First-principles data

1. Zn at the Σ7 (321)[-111] symmetric tilt grain boundary in bcc Mo, 1.08 solute atoms per nm²: RPBE (remark: the same calculation in r2SCAN missed its lab check) most negative segregation energy among the sites, from the most stable site in bulk Mo (negative = attractive) -0.56 eV